Simulation summary

Calculations on an individual Ge atom on the (110) surface of Cu with transition-state theory on r2SCAN+rVV10 (remark: this method missed its lab check on barriers; the prefactor is assumed, and may be tenfold off) yield a Γ_ex per path for adatom exchange with a surface atom at 25 °C of 400000 s⁻¹, a Γ_ex per path for adatom exchange with a surface atom at 100 °C of 9.3e+06 s⁻¹, a Γ_ex per path for adatom exchange with a surface atom at 250 °C of 3.3e+08 s⁻¹ and a Γ_ex per path for adatom exchange with a surface atom at 400 °C of 2.4e+09 s⁻¹.

Calculations on a single Nb adatom on W(211) with transition-state theory on PBEsol (remark: the same calculation in r2SCAN+rVV10 missed its lab check on barriers; the prefactor is assumed, and may be tenfold off) yield a Γ_ex per path for adatom exchange with a surface atom at 25 °C of 8.2e-22 s⁻¹, a Γ_ex per path for adatom exchange with a surface atom at 100 °C of 4.5e-15 s⁻¹, a Γ_ex per path for adatom exchange with a surface atom at 250 °C of 2.1e-07 s⁻¹ and a Γ_ex per path for adatom exchange with a surface atom at 400 °C of 0.0038 s⁻¹.

With transition-state theory on RPBE with r2SCAN+rVV10's prefactor, we obtain for an individual Sn atom on the (100) surface of Ag (remark: the same calculation in r2SCAN+rVV10 missed its lab check on barriers; the prefactor is assumed, and may be tenfold off) a Γ_ex per path for adatom exchange with a surface atom at 25 °C of 190000 s⁻¹, a Γ_ex per path for adatom exchange with a surface atom at 100 °C of 5e+06 s⁻¹, a Γ_ex per path for adatom exchange with a surface atom at 250 °C of 2.1e+08 s⁻¹ and a Γ_ex per path for adatom exchange with a surface atom at 400 °C of 1.7e+09 s⁻¹.